Computed values

Calculations on hexagonal Nb2PtAl3 (space group P6_3/mmc) (constrained to the Nb2NiAl3 lattice) with r2SCAN yield an average DOS within approximately ±0.4 eV of the Fermi level of 0.360 states/eV per atom.
With r2SCAN+SOC, we obtain for Ta5V3N6 (space group C2/m) an average DOS within approximately ±0.4 eV of the Fermi level of 0.415 states/eV per atom.
With r2SCAN, we obtain for orthorhombic Ag2BiAsSe4 (space group Imma) an average DOS within approximately ±0.4 eV of the Fermi level of 0.109 states/eV per atom.
With PBEsol, we obtain for orthorhombic YLu2Sc3Pd6 (space group Immm) (-1% [001] uniaxial strain) an average DOS within approximately ±0.4 eV of the Fermi level of 0.661 states/eV per atom, an E_strained − E_unstrained of 0.633 meV/atom and an axial stress under uniaxial loading (tensile positive) of -1.087 GPa.
Calculations on La4OsRhFe2Si8 (space group Cm) (+1.5% biaxial strain in the (001) plane, other dimensions held) with PBEsol yield an average DOS within approximately ±0.4 eV of the Fermi level of 0.546 states/eV per atom, an E_strained − E_unstrained of 7.413 meV/atom and a ⟨σ∥⟩ (tension positive) of 4.379 GPa.
With BEEF-vdW, we obtain for tetragonal Sr3V2Se7 (space group I4/mmm) an average DOS within approximately ±0.4 eV of the Fermi level of 0.597 states/eV per atom, a spin polarization P close to the Fermi level of 68.57 % and a largest local spin magnetic moment μ_spin of 1.241 μB.
Calculations on tetragonal NiMn (space group P4/mmm) with PBEsol yield an average DOS within approximately ±0.4 eV of the Fermi level of 1.074 states/eV per atom, a Voigt–Reuss–Hill shear modulus of 107.8 GPa, an E_VRH of 270.2 GPa, a largest local spin magnetic moment μ_spin of 2.708 μB, a Poisson's ratio (Voigt–Reuss–Hill average) of 0.253 and a longitudinal sound velocity vl (polycrystalline) of 6.155 km s⁻¹.
Calculations on CaHgGe (space group Pnma) with r2SCAN yield an average DOS within approximately ±0.4 eV of the Fermi level of 0.228 states/eV per atom and an energy relative to the P63/mmc phase of 6.15 meV/atom.
With SOGGA, we obtain for Zr4ZnCdS (space group P-1) an average DOS within approximately ±0.4 eV of the Fermi level of 0.908 states/eV per atom.
With optB88-vdW, we obtain for orthorhombic CrRu2MgZn (space group Pmmn) (under biaxial strain of +2.25% in the (100) plane) an average DOS within approximately ±0.4 eV of the Fermi level of 0.809 states/eV per atom.
Calculations on Au9ZnGa2 (space group P4/mmm) with PBEsol yield an average DOS within approximately ±0.4 eV of the Fermi level of 0.371 states/eV per atom.
With r2SCAN+SOC, we obtain for tetragonal Ta2PtSiGe (space group I4/m) an average DOS within approximately ±0.4 eV of the Fermi level of 0.481 states/eV per atom.
Calculations on orthorhombic PtAu (space group Cmmm) with r2SCAN yield an average DOS within approximately ±0.4 eV of the Fermi level of 0.585 states/eV per atom.
Calculations on orthorhombic Ta6NbMo5 (space group Immm) with HSE06 yield an average DOS within approximately ±0.4 eV of the Fermi level of 0.731 states/eV per atom.
With PBEsol, we obtain for tetragonal RhCo2Ni9 (space group P4/mmm) an average DOS within approximately ±0.4 eV of the Fermi level of 1.444 states/eV per atom, a spin polarization P close to the Fermi level of -60.53 % and a largest local spin magnetic moment μ_spin of 1.734 μB.
Calculations on monoclinic Cr3W6Ta2 (space group C2/m) with HISS yield an average DOS within approximately ±0.4 eV of the Fermi level of 0.354 states/eV per atom.